{"compound": "bare Re(0001)", "system": "ordered monolayer of the amine C18H39N (R-NH2 → RNH2*, R = octadecyl), 5.08 molecules per nm², 1 per cell", "method": "rev-vdW-DF2", "remark": "this kind of calculation missed its lab check", "monolayer thickness (top atom of the uncoated surface to top atom of the molecules, excluding H) [angstrom]": 21.9}
{"compound": "bare W(110)", "system": "one impact of a neutral 25 eV Kr atom, incident along the normal, on a line that passes 0.87 Å from W at the top and 0.84 Å from W 2.1 Å below the top, slab at 0 K", "method": "r²SCAN molecular dynamics", "remark": "one trajectory, not a mean", "maximum depth d_max of Kr below the topmost host atom (negative above it) [angstrom]": -1.20, "minimum projectile–W distance along the trajectory [angstrom]": 1.73, "highest recoil energy among the slab's tungsten atoms [eV]": 10.32}
{"compound": "silicon-doped GaP (F-43m) with a dopant concentration of 3.9×10²⁰ atoms/cm³ (1.56% of the phosphorus replaced)", "system": "without spin-orbit coupling, periodic arrangement of neutral dopant atoms, undoped bulk r2SCAN cell dimensions", "method": "LAK on r²SCAN geometries", "remark": "not checked against measurements", "folding-corrected band slope dE/dk at the Fermi surface relative to the undoped band's": 0.89, "retained spectral weight (unfolded band, Fermi surface) [%]": 74, "Si-projected weight of the band at E_F [%]": 6.8, "wavefunction weight of the undoped band on the replaced atom at k_F [%]": 1.1}
{"compound": "β-Ga2O3", "space_group": "C2/m", "system": "Li on Ga's site next to Sn on Ga's site, charge 0, spin 1/2, on the Ga site with 6 O at a mean 2.00 Å and the Ga site with 6 O at a mean 2.00 Å, about C1 symmetry, nucleus: Ga with 4 O at 1.81 to 1.90 Å, 1.9 Å from the atom with the most spin", "method": "r²SCAN on HSE06 geometries", "remark": "the isotropic part lacks core polarization; in a test radical the isotropic part was over 25% off the all-electron value", "⁶⁹Ga isotropic hyperfine coupling [MHz]": -86.8, "dipolar hyperfine coupling T(⁶⁹Ga) (A∥ = A_iso + 2T) [MHz]": 2.19}
{"compound": "gas-phase reaction Ti(CH3)Cl3 + HI → Ti(CH3)Cl2I + HCl", "method": "PW6B95-D3(BJ)//ωB97X-D3(BJ)", "remark": "the same calculation in ωB97M-V missed its lab check on activation energies", "ΔH‡ (298 K, singlet path, vs. separated reactants) [kJ mol⁻¹]": 50.4}
{"compound": "monoclinic HfO2", "space_group": "P21/c", "system": "Ta on Hf's site next to Zr on Hf's site, charge 0, spin 1/2, about C1 symmetry, nucleus: Hf with 7 O at 2.04 to 2.26 Å, 3.29 Å from the atom with the most spin", "method": "DD-PBE0 on HSE06 geometries", "net spin within the atom's Voronoi cell [electrons]": 0.001}
{"compound": "cassiterite (SnO2)", "system": "N(O) center, M_tot = 0 μ_B at q = +5, M_tot = 1 μ_B at q = +4", "method": "DD-r²SCAN", "remark": "it has rearranged away from the named sites; the same atoms are lower as another defect; an unsure charge correction", "ΔQ (+5/+4) [amu^½ Å]": 3.81, "maximum atomic displacement between charge states +5 and +4 [angstrom]": 0.21}
{"compound": "zinc-blende BP", "system": "As(i) center, charge state +1, free-carrier scattering neglected", "method": "PBEsol (partly with r²SCAN force constants) + T-matrix and Boltzmann transport", "remark": "the same calculation in r2SCAN missed its lab check on dopants that give free carriers; from a small supercell, whose images affect the defect strongly", "concentration of defects at which the phonon thermal conductivity at 300 K falls by 10% [cm⁻³]": 8.5e+17, "concentration of defects at which the phonon thermal conductivity at 300 K falls by 50% [cm⁻³]": 1.7e+19}
{"compound": "reaction Ni(CO)4* → Ni(CO)3* + CO* on Ni-terminated δ-Ni2Si(100) (axes b < a < c) precovered with 13.4 Si per nm²", "system": "A = 1.05 nm²", "method": "r²SCAN+rVV10//rev-vdW-DF2", "remark": "the same calculation in rev-vdW-DF2 missed its lab check on clean surfaces' barriers; the surface itself rearranges", "forward activation barrier from the adsorbed reactant [eV]": 0.59}
{"compound": "wurtzite AlN co-doped with Ca (16.7% of cation sites) and Si (16.7% of cation sites)", "system": "(0001)-oriented film at +3% epitaxial strain, biaxial, one Al32Ca8Si8N48 special quasirandom structure, uniform switching through the hexagonal layered (h-BN-type) phase", "method": "r²SCAN+rVV10", "V‡ per cation site [Å³]": 20.63, "c/a ratio at the saddle point": 1.355, "calculated band-gap energy (at the transition state) [eV]": 2.86}
{"compound": "Re at the symmetric [1-100] tilt grain boundary with (11-21) boundary plane in hcp Ru", "system": "solute concentration at the boundary of 1 atom/0.84 nm²", "method": "RPBE", "remark": "the same calculation in r2SCAN missed its lab check", "impurity segregation energy from substitutional solution in bulk ruthenium, energetically most favourable site (negative if bound) [eV]": -0.03}
{"compound": "monoclinic ZrO2", "system": "Pd(Zr) center, charge -1, spin 1/2, about C1 symmetry, nucleus: O with 2 Zr at 2.00 to 2.08 Å and 1 Pd at 2.24 Å, 2.24 Å from the atom with the most spin", "method": "r²SCAN on HSE06 geometries", "remark": "in a test radical the isotropic part was over 25% off the all-electron value", "isotropic ¹⁷O HFCC [MHz]": -92.2, "electron–nuclear dipolar coupling constant T for ¹⁷O (A∥ = A_iso + 2T) [MHz]": -20.2}
{"compound": "rutile GeO2", "space_group": "P42/mnm", "system": "Os on Ge's site, charge +1, spin 3/2, about D2h symmetry", "method": "HSE", "remark": "the ground state is unsure", "N↑ − N↓ summed over all Ge atoms [electrons]": 0.06, "N↑ − N↓ summed over all O atoms [electrons]": 0.88, "N↑ − N↓ summed over all Os atoms [electrons]": 2.06}
{"compound": "short-circuited Ir/o-Hf0.5Zr0.5O2/Ir heterostructure (polar Pca2_1 phase, all layers (111)-oriented)", "system": "6 cation planes thick, ordered alloy, fcc Ir strained to fit the film, abrupt single-domain model, polarization counted from cubic fluorite, with 1/2 O removed for each outermost cation at its top interface, polarized away from the top interface", "method": "PBEsol with a finer k-mesh on r²SCAN+rVV10 geometries", "remark": "the same calculation in HSE06 missed its lab check", "Φ_n (P pointing away from the interface) [eV]": 1.69, "electron barrier Φ_e at the interface with positive bound polarization charge [eV]": 1.95, "p-type SBH (polarization away from the interface) [eV]": 2.31, "E_F − E_V at the interface that the polarisation points towards [eV]": 2.05}
{"compound": "bare Al(111) substrate", "system": "ordered monolayer of the phosphonic acid C10H6F17O3P (R-PO(OH)2 → RPO3* + H2, R = 1H,1H,2H,2H-perfluorodecyl), surface density 3.63 molecules per nm², 1 in each cell", "method": "rev-vdW-DF2", "remark": "this kind of calculation missed its lab check; such tilts were far too large", "cant angle of the chains from the surface normal [degrees]": 32}
{"compound": "NbBr5* scission to NbBr4* + Br* on Si-terminated NbSi2 (10-12) precovered by 6.5 Br nm⁻²", "system": "A = 1.53 nm²", "method": "r²SCAN+rVV10//rev-vdW-DF2", "remark": "the same calculation in rev-vdW-DF2 missed its lab check on clean surfaces' barriers; the surface itself rearranges; the barrier may be far too high, as the top wasn't joined to the reactant; no saddle, as the path falls straight to the products", "maximum energy along the proposed reaction path, relative to the adsorbed reactant [eV]": 0.46}
{"compound": "Ru_i (intralayer) in free-standing monolayer 2H-WS2", "method": "rev-vdW-DF2", "remark": "the same atoms are lower as another defect; not checked against measurements", "charge-neutral formation energy, hcp Ru reference [eV]": 5.72}
{"compound": "gas-phase reaction Ga(SiH3)Cl2 → GaCl2 + SiH3", "method": "a collision-limit estimate on ωB97M-V//PBE0-D3(BJ)", "remark": "not checked against measurements", "common logarithm of an upper bound on the high-pressure-limit rate constant in s⁻¹ at 200 °C": -13.8, "common logarithm of an upper bound on the high-pressure-limit rate constant in s⁻¹ at 300 °C": -8.2, "common logarithm of an upper bound on the high-pressure-limit rate constant in s⁻¹ at 400 °C": -4.4}
{"compound": "the reaction Sc(N(CH3)2)3* → Sc(CH3NCH2)(N(CH3)2)2* + H* on Al/Sc-terminated Al3Sc(111) precovered with 5.4 C2H5 per nm²", "system": "2.03 nm² cell", "method": "RPBE//rev-vdW-DF2", "remark": "the barrier may be too high, as the path starts above the reactants' lowest state; the reactant is unbound in this method, so this means little", "forward activation barrier from the adsorbed reactant [eV]": 1.91}
{"compound": "cubic Y2O3", "space_group": "#206", "system": "(Al(Y) + Ge(Y)) complex, charge +1, C1 symmetry, further mode above the host's phonon bands: the 3rd highest of 3, largest on an O with 1 Ge, 3 Y and 4 O as neighbours", "method": "r²SCAN", "harmonic vibrational wavenumber [cm⁻¹]": 643}
{"compound": "WF6 adsorbed on monolayer MoSe2 (freestanding)", "system": "intact molecule, surface coverage 0.66 nm^-2", "method": "RPBE-D3//r²SCAN+rVV10", "remark": "not checked against measurements", "E_ad (negative values indicate attraction to the surface) [eV]": -0.35}
{"compound": "adsorbate-free Cu(111)", "system": "C atom (bonded to N and 3 C; one of 2 alike) of intact adsorbed SiH2(NHtBu)2, θ = 0.67 nm⁻²", "method": "PBEsol ΔSCF on r²SCAN+rVV10 geometries", "remark": "its lab check passed, but had no case like this; a charge-transfer final state, so the main line may lie higher", "C 1s core-level binding energy (CLBE, Fermi-level reference, aligned to one measured peak) [eV]": 286.37}
{"compound": "amorphous oxide of In and Zn in the atomic ratio 2:1", "system": "In atom (neighbours O at 2.09, 2.09, 2.18, 2.19, 2.27 and 2.55 Å; nearest metal In at 3.28 Å), quenched, defect-free, sample ID 7", "method": "LAK ΔSCF on r²SCAN geometries", "remark": "not checked against measurements; a learned potential made the glass", "In 3d chemical shift in binding energy, referenced to the average of all In sites in the defect-free film [eV]": -0.07}
{"compound": "an O vacancy with added S near the interface of amorphous Al2O3 on amorphous SiO2", "system": "0.6 Å into the amorphous Al2O3 from interface 1", "method": "r²SCAN", "remark": "one site in one model; a metastable level in HSE06; the glass itself may hold the carrier; includes a wider rearrangement of the stack; its depth differs with its charge; the same calculation in HSE06 missed its lab check", "E_t − E_v (+2/+1), a-Al2O3 [eV]": 0.33}
{"compound": "amorphous oxide of Ga and Zn in the atomic ratio 2:1", "system": "O atom (bonded to 3 Ga; 2.96 Å from the defect) at interstitial H (charge -1; as a hydroxyl; nearest metals Ga at 2.4 Å, Zn at 2.5 Å, Zn at 2.7 Å, Ga at 3.2 Å and Ga at 3.2 Å)", "method": "r²SCAN", "remark": "not checked against measurements; a learned potential made the glass; metals trap two of the electrons; without the cell's charged background, about 0.2 eV higher per unit of positive charge; with the core hole its sign may differ", "initial-state O 1s core-level binding energy shift relative to the O average in the defect-free film [eV]": 0.30, "initial-state contribution to the O 1s binding energy shift, referenced to the same atom with no defect present [eV]": -0.42}
{"compound": "fragmentation of adsorbed SiCl4 into adsorbed SiCl3 and one chlorine adatom on the Si-terminated (112) face of tetragonal WSi2 with silicon predeposited at an areal density of 14.5 atoms/nm²", "system": "A = 1.24 nm²", "method": "r²SCAN+rVV10//rev-vdW-DF2", "remark": "the same calculation in rev-vdW-DF2 missed its lab check on clean surfaces' barriers; the surface itself rearranges; the search may have missed a lower arrangement of the layer; the saddle is mainly another motion than the bond's breaking", "reverse activation barrier from the separately adsorbed products [eV]": 2.20}
{"compound": "Pca2_1 Hf0.5Zr0.5O2:Sr with 3.12% Sr on the cation sublattice and 1.56% compensating plus 1.56% uncompensated V_O on the O sublattice", "system": "zero external stress, random alloy modelled by one Zr16Hf15SrO62 SQS", "method": "r²SCAN", "remark": "not checked against measurements", "tr(ε^S)/3 (static, relative)": 25.1, "average ion-clamped dielectric constant ε_∞": 5.00, "ε_aa(0) at fixed strain, a being the long axis": 22.7, "b-axis static k value at fixed strain": 26.3, "static dielectric constant along the polar c axis at fixed strain": 26.4}
{"compound": "amorphous oxide with a metal composition of In:Ga:Zn = 1:3:6", "system": "O atom (bonded to 3 In and 1 Zn; 2.60 Å from the defect) at interstitial H (charge +1; as a hydroxyl; nearest metals Ga at 2.5 Å, Zn at 2.6 Å, In at 3.0 Å, Zn at 3.0 Å and Zn at 3.1 Å)", "method": "LAK on r²SCAN geometries", "remark": "such values missed their lab check; a learned potential made the glass", "¹⁷O quadrupolar coupling constant C_Q [MHz]": 3.39}
{"compound": "amorphous oxide with a metal composition of In:Ga:Zn = 4:2:3", "system": "O atom (neighbours Ga at 1.83 Å (which has 4 O), Zn at 2.00 Å (4 O), In at 2.11 Å (5 O); 2.72 Å from the defect) at an O vacancy (charge 0; the missing O was bonded to 2 In and 2 Zn; nearest metals Zn at 1.8 Å, In at 1.9 Å, Zn at 2.1 Å, In at 2.4 Å and Ga at 3.4 Å), spectrum broadened by 1 eV, photon energies calibrated using the experimental ZnO peak", "method": "r²SCAN with a full core hole", "remark": "such values missed their lab check; a learned potential made the glass", "oxygen K-edge XAS onset (0.25 Mb cross-section threshold) [eV]": 531.09, "centre of gravity of the oxygen K-edge X-ray absorption spectrum over 528–548 eV [eV]": 538.88, "location of the 1st of 5 maxima in the O K-edge absorption cross-section [eV]": 534.3, "absorption peak position E_peak at the O K edge (peak 2 of 5) [eV]": 538.0, "O K-edge absorption peak energy (3rd of 5 peaks) [eV]": 539.8, "O K-edge XANES peak energy (peak 4 of 5) [eV]": 542.5}
{"compound": "bare Au(111)", "system": "ordered monolayer of the alcohol C12H26O (R-OH → RO* + ½ H2, R = dodecyl), 4.58 molecules per nm², 1 per cell", "method": "rev-vdW-DF2", "remark": "not checked against measurements; without the herringbone reconstruction", "reaction energy per molecule relative to the uncoated surface and gas-phase molecules (negative = favorable) [eV]": -0.13, "energy change per unit area on reaction of the gas with the uncoated surface (negative if energy is released) [eV/nm²]": -0.6, "work function Φ of the uncoated substrate [eV]": 5.44}
{"compound": "a-InGaZnO4 obtained at a quenching rate of 3 K ps⁻¹", "system": "Ga atom (bonded to 5 O; 2.13 Å from the defect) at an O vacancy (charge +2; the missing O was bonded to 3 Ga; nearest metals Ga at 1.6 Å, Ga at 2.1 Å, Ga at 2.7 Å, Ga at 2.7 Å and In at 3.2 Å)", "method": "LAK on r²SCAN geometries", "remark": "such values missed their lab check; a learned potential made the glass; includes a lasting rearrangement of the glass", "⁷¹Ga QCC (C_Q) [MHz]": -23.7}
{"compound": "Br-adsorbed Rh(111) (θ = 8.0 Br/nm², initially adsorbate-free surface)", "system": "reaction 1/2 Br2(g) → Br(surface), cell area 0.75 nm²", "method": "RPBE//r²SCAN+rVV10", "remark": "r2SCAN+rVV10 missed its lab check; r2SCAN+rVV10's magnetism here may be an artefact", "average reaction energy from zero to this coverage [eV]": -0.98, "mean energy of reaction for raising the coverage from 5.4 per nm² to this value [eV]": 0.04}